DFT results

| Formula | Space group | System | Method | Remark | Result |
|---|---|---|---|---|---|
| a Si dangling bond (backed by two Si and one O) with P in place of the Si near the interface of Al2O3 on Si(001) | - | 0.6 Å into the Si from interface 2, the lower (001) face of Si against Al2O3 | DFT-HSE06 | one site in one model; shallow levels aren't counted | stable defect charge at EF − EV = 0, with EV that of Si 0.00 e; defect charge state with the Fermi level at the Si conduction band edge -2 e |
| gas-phase dissociation Si(nPr)Cl2⁺ → Si(nPr)Cl⁺ + Cl | - | - | ωB97M-V//ωB97X-D3(BJ) | not checked against measurements | dissociation energy at 0 K 4.60 eV |
| O-vacancy defect in a-In-Ga-Zn-O of metal composition In:Ga:Zn = 1:3:2 (atomic) | - | 168-atom sample no. 5 | HSE06 (relaxed in HSE06) + transition-state theory with r2SCAN prefactors | a learned potential made the glass; not checked against measurements | log₁₀(D / cm² s⁻¹) in charge state +2 at 100 °C -22.8; log₁₀(D / cm² s⁻¹) in charge state +2 at 200 °C -18.1; log₁₀(D / cm² s⁻¹) in charge state +2 at 300 °C -15.0; log₁₀(D / cm² s⁻¹) in charge state +2 at 400 °C -12.9 |
| amorphous SiO2 with a methylated surface, used as a model of SiOCH, having 2.8 Si-CH3 and 1.4 OH per square nanometer | - | reaction O-[C4H12NSi]* + Ru(EtCp)2 → O-Ru(EtCp)* + [C4H12NSi]EtCp (Ru(EtCp)2 = bis(ethylcyclopentadienyl)ruthenium) at a full inhibitor layer of bis(dimethylamino)dimethylsilane (bound by SiMe2(NMe2)2 + H* → SiC4H12N* + C2H7N; 0.7 per nm²), 1.45 nm² cell | optB88-vdW//r2SCAN+rVV10 | not checked against measurements; one patch of a glass that a learned potential made; the slab may have a lower form | ΔEr for forming the adsorbed products from the non-interacting reactants 2.52 eV; overall energy change of reaction from isolated reactants to isolated products 3.40 eV |
| CHCHCHCHC(a) → CCHCHCHC(a) + H(a) on the Ir(211) facet | - | - | harmonic transition-state theory on RPBE//rev-vdW-DF2 | - | log10 kf(200 °C) in s⁻¹ 10.7; log10 kf(300 °C) in s⁻¹ 11.3; log10 kf(400 °C) in s⁻¹ 11.7; log10 of the reverse rate constant in s⁻¹ at 300 °C, per site at unit coverages 9.3 |
| amorphous InGaZnO4 of low density (5.53 g/cm³) | - | Ga atom (bonded to 4 O; 3.50 Å from the defect) at interstitial H (charge -1; as a hydroxyl; nearest metals Zn at 2.3 Å, In at 2.5 Å, In at 2.6 Å, In at 3.0 Å and Ga at 3.5 Å) | LAK on r2SCAN geometries | such values missed their lab check; a learned potential made the glass; metals trap two of the electrons, and in HSE06 such forms are almost never as stable as charge +1; includes a lasting rearrangement of the glass | ⁷¹Ga NMR quadrupolar coupling parameter C_Q -9.5 MHz |
| gaseous Ru(PhEt)(chd) | - | name: (1,3-cyclohexadiene)(ethylbenzene)ruthenium | ωB97M-V//ωB97X-D3(BJ) | - | energy change of the cation on relaxation from the neutral geometry -0.66 eV |
| cubic diamond (C) | - | substitutional Ti, neutral | DFT-r2SCAN | - | Ti–C distance to the 3 nearest C neighbors 1.80 angstrom; k_stretch(Ti–C) for the 3 nearest C atoms 32.7 eV/Å²; d(Ti–C) for the 4th nearest C atom 2.06 angstrom; k_stretch(Ti–C) for the 4th nearest C 12.9 eV/Å² |
| slab model of the orthorhombic Pca21 Hf0.5Zr0.5O2 (011) surface (free-standing, 4 cation layers) | - | polar axis c, Hf and Zr in alternate planes, with 3 H2O taken up on each face and 1 × (H⁺ taken off on the positive face and H⁺ added on the negative face) per 37 Å² cell | r2SCAN+rVV10 | not checked against measurements | average bond length of 3-fold coordinated O at the positive polar surface 2.08 angstrom; average net atomic charge (Bader) of oxygen with 3 cation neighbors at the polarization's positive face -1.29 e; average length of the bond from OH to its 1 coordinating metal ion at the positive polar termination 2.09 angstrom; mean Bader charge of OH ligands bound to 1 cation on the face at the positive end of the polarization -0.69 e; average bond length of OH coordinated to 2 cations on the positively polarized surface 2.19 angstrom; Bader charge averaged over OH species bonded to 2 cations at the surface with positive bound charge -0.71 e |
| hydroxylated Y2O3 (bixbyite) (111), 3.1 bridging OH/nm^2 | - | reaction OH* + MeSO3H → O3SMe* + H2O (surface group's replacement), 1.94 nm² cell | rev-vdW-DF2//r2SCAN+rVV10 | not checked against measurements; the product isn't quite the equation's | reaction energy after desorption of the gaseous product, relative to the separated reactants -1.37 eV; energy change from separated reactants to products still adsorbed on the surface -2.36 eV; E_des of the gaseous product 0.98 eV |
| reaction Ti(N(CH3)2)3(Cp)* + H* → Ti(N(CH3)2)2(Cp)* + HN(CH3)2* on Si-terminated C49-TiSi2(021) (axes a < c < b) | - | - | r2SCAN+rVV10//rev-vdW-DF2 | the same calculation in rev-vdW-DF2 missed its lab check; the saddle is only one stage's, and another may be higher; DFT didn't follow the whole path | energy barrier measured from the isolated adsorbed reactants 1.34 eV |
| aqueous conversion of [Ga(C4H4O4)(H2O)5]⁺ (octahedral, singlet, ligand bound by 1 carboxyl O) to [Ga(C4H5O4)(OH)(H2O)4]⁺ (octahedral, singlet, ligand bound by 1 carboxyl O, protonated at carboxyl O) | - | balanced by liquid water; ligand, in any protonation state: succinate | ωB97M-V/SMD//B3LYP-D4 with 12 explicit outer waters and a learned potential's vibrations | not checked against measurements; unsure by about 10 kJ/mol | ΔG°(25 °C) 1.0 kJ mol⁻¹ |
| fluorinated α-Al2O3(0001), with 10.2 F per nm² | - | ligand transfer F* + SiHCl(CH3)2 → Cl* + SiHF(CH3)2, which hands Cl to a top Al atom (originally bonded to 2 O and 2 F), 1.37 nm² cell | r2SCAN+rVV10 | the starting site has a lower form | Bader charge of the reacting Al at the TS 2.58 e; Bader charge of the reacting F at the TS -0.90 e; Bader charge of the reacting Si at the TS 2.88 e; Bader charge of the reacting Cl at the TS -0.76 e |
| a 4-atom Ru cluster on TiN(111), with a full layer of NH in the places of the next N | - | - | r2SCAN+rVV10 | an idealized termination; this method missed its lab check; reactions weren't searched for, so a lower one may exist | energy difference E(surface bonds broken) − E(lowest intact form) -2.24 eV |
| B-Ta2O5 | - | substitutional Nb on the Ta site | DFT-r2SCAN | - | nearest-neighbour distance dNN of Nb (neighbour: O), charge -1 1.83 angstrom; Nb off-site displacement, q = -1 0.02 angstrom |
| a-InGaZnO (In:Ga:Zn = 1:4:1) | - | O atom (bonded to 1 In, 1 Ga and 2 Zn at 1.87 to 2.17 Å), defect-free, quenched sample 2 | r2SCAN with semicore states | such values missed their lab check; a learned potential made the glass | ¹⁷O quadrupolar coupling constant C_Q -3.54 MHz |
| monoclinic ZrO2 | P21/c | substitutional N on the O site, in its lowest form at each charge | DFT-r2SCAN | not checked against measurements | ΔV_rel (q = +4, EF = EV) 9.2 Å³; ΔV_rel (q = +4, EF = EC) 9.7 Å³ |
| Au⁺ + S + 2e⁻ channel of gas-phase AuS electron ionization | - | - | r2SCAN-D4//ωB97X-D3(BJ) | not checked against measurements; includes a large, rough spin-orbit shift | thermodynamic threshold energy at 0 K 12.63 eV |
| CaF2 | Fm-3m | O at an interstitial site | DD-RSH-CAM | a lower state may be missing; the guest may have taken a host atom's site; this method missed its lab check on levels | zero-phonon transition energy for hole capture by the q = -1 defect 6.96 eV; lattice reorganization energy λ (h⁺ capture, initial q = -1) 3.35 eV; Eem (radiative h⁺ capture, initial charge -1) 3.61 eV; photoluminescence linewidth at 300 K for recombination of a valence-band hole with the defect in charge state -1 1.04 eV |
| breaking of the germanium–silicon bond of Ge(OSiH3)3-SiH3, a cluster mimicking SiGe covered by its native oxide, by the HF2⁻ ion in water | - | 3 further explicit waters, etchant at 1 mol/L, associative path | ωB97M-V/SMD//B3LYP-D4 | this method missed its lab check | electronic complexation energy (reactant complex minus separated reactants) -32.7 kJ mol⁻¹; E_elec rel. to isolated reactants (TS1, Ge-F formation, 2 × H transfer) -22.7 kJ mol⁻¹; electronic energy change from the separated reactants to the first intermediate (adduct) -53.9 kJ mol⁻¹; electronic energy of the second transition state relative to the separated reactants (Ge-F forms and H transfer) -5.9 kJ/mol; electronic energy of the second intermediate (adduct) relative to the isolated reactants -16.7 kJ mol⁻¹; ΔE‡_elec (separated reactants → TS3, Ge–Si bond rupture with H transfer) 92.5 kJ mol⁻¹ |
| Si(100)-(2×1), with one Cl on each dimer atom | - | aniline adsorbed, 1.18 nm² cell | transition-state theory on HSE06-D3(BJ)//r2SCAN+rVV10 | not checked against measurements | log10 k_des (k_des in s⁻¹) for desorption of the intact molecule at 150 °C 12.6 |
| 4H-SiC | - | Ni at an interstitial site, 4H polytype, charge +1, spin 1/2, about Cs symmetry, nucleus: Si with 4 C at 1.85 to 2.00 Å and 1 Ni at 2.26 Å, 2.26 Å from the atom with the most spin | PBEsol on HSE06 geometries | the isotropic part lacks core polarization | Si-29 contact hyperfine constant 0.47 MHz; axial spin-dipolar term b of the ²⁹Si A-tensor (A∥ = a_iso + 2b) -4.71 MHz |
| fluorine-passivated β-Ga2O3(010) with 11.6 fluorine atoms per nm² | - | ligand transfer F* + GaCl3 → Cl* + GaFCl2, which hands Cl to a top Ga atom (originally bonded to 3 F and 2 O), 1.37 nm² cell | ωB97M-V//r2SCAN+rVV10 | r2SCAN+rVV10 missed its lab check on barriers; a higher saddle may lie on the way; a lower path may exist; the ligand ends on another atom; the surface is metastable, as it has a lower form | highest overall barrier between any state and a later state, with the desorption step counted 1.90 eV |
| SiHBr* on Si-terminated t-MoSi2(112) | - | - | rev-vdW-DF2 | - | minimum Si-Si bond length between adsorbate and surface 2.28 angstrom; closest Si(ads)–Mo(surf) contact 2.55 angstrom; Si–H bond length in the adsorbate 1.50 angstrom; Si–Br bond length in the adsorbate 2.28 angstrom |
| SiF3OSiF2 + F⁻ channel of DEA to gaseous (SiF3)2O | - | parent molecule: hexafluorodisiloxane | PBE0-D3(BJ)//ωB97X-D3(BJ) | not checked against measurements | thermodynamic threshold energy at 0 K 3.54 eV |
| gaseous CuCl(NMe3) | - | name: chloro(trimethylamine)copper | B2GP-PLYP-D3(BJ)//ωB97X-D3(BJ) | not checked against measurements; the double hybrid and the other functionals disagree | vertical IP 9.22 eV; adiabatic ionization energy (AIE) 9.28 eV |
| fifth transition state in the aqueous cleavage of the Si-O bond of SiF3-OSiF3 (a cluster model of SiO2) by HF2⁻ | - | 3 further explicit waters, etchant at 1 mol/L, associative path; at this point: Si-O breaks and H transfer | ωB97M-V/SMD//B3LYP-D4 | - | bond order (Wiberg) of the Si–O linkage to the departing fragment 0.04; IAO atomic charge at the Si centre 2.08 e; intrinsic atomic orbital (IAO) charge of the departing oxygen -0.94 e |
| N + I system (two neutral atoms in free space) | - | lowest electronic state found, spin-unrestricted | scalar-relativistic r2SCAN | - | net unpaired electron count at an internuclear distance of 1.1 Å 2; net unpaired electron count at an internuclear distance of 1.2 Å 2; net unpaired electron count at an internuclear distance of 1.3 Å 2; net unpaired electron count at an internuclear distance of 1.4 Å 2; net unpaired electron count at an internuclear distance of 1.5 Å 2; net unpaired electron count at an internuclear distance of 1.6 Å 2 |
| SiO2 on the {0001} faces of 4H-SiC (structural model 2) | - | C atom (bonded to 1 H at 1.09 Å and 3 Si at 1.86 to 1.87 Å; 0.8 Å into the 4H-SiC from the interface at the C face (000-1) of 4H-SiC) in a stack | r2SCAN ΔSCF on HSE06 geometries | atoms' shifts narrowly missed their lab check; one small model of the interface | C 1s XPS peak shift toward higher binding energy from the average position inside the 4H-SiC 0.27 eV |
| Al2Lu | Fd-3m | Lu self-interstitial, having pushed one Al off its site | LAK + defect scattering theory | not checked against measurements; less reliable, as a host atom has left its site | residual resistivity per atomic percent in the dilute limit 50.1 μΩ cm per at.% |
| ligand dissociation step Ru(hfac)(CO)(a) → Ru(CO)(a) + hfac(a) at the (0001) face of Ru | - | hfac: hexafluoroacetylacetonate | rev-vdW-DF2 | this method missed its lab check; the saddle has no imaginary mode on a rigid slab | Ea from the adsorbed reactant 0.71 eV |
| a-InGaZnO (In:Ga:Zn = 4:2:3) | - | metal with the most spin at an O vacancy (charge +1) | HSE06 on r2SCAN geometries | not checked against measurements; a learned potential made the glass; this method's Ga and In couplings were 30 to 70% too small in two measured radicals; the isotropic part lacks core polarization; such forms are almost never the stable ones; some sites may ionize in a larger cell | isotropic ⁶⁹Ga hyperfine coupling (mean over 8 sites where that is Ga) 1781 MHz; isotropic ⁶⁹Ga hyperfine coupling (lowest of 8 sites where that is Ga) 564 MHz; isotropic ⁶⁹Ga hyperfine coupling (highest of 8 sites where that is Ga) 2910 MHz; scatter (1σ) of the isotropic ⁶⁹Ga hyperfine coupling (over 8 sites where that is Ga) 786 MHz |